CuCo2F9 (space group C2) was studied in r2SCAN+U, where its calculated band-gap energy equals 1.46 eV.